Simulation summary

| compound | symmetry | functional | volume [Å³/atom] |
|---|---|---|---|
| Ir₂Hf₂Ca | I4/mmm | rSCAN | 21.9 |
| Sn₃GaCo₄ | Pmmm | r²SCAN+rVV10 | 14.2 |